Calculated properties

Crystal & Case & Theory & Remark & SAM thickness (uncoated surface's top atom to molecules' top atom, H atoms excluded) [Å] \\
\hline
clean Cu(100) & ordered monolayer of the phosphonic acid C4H11O3P (R-PO(OH)2 → RPO3* + H2, R = butyl), 3.94 molecules/nm², 1 per cell & rev-vdW-DF2 & this kind of calculation missed its lab check & 6.4 \\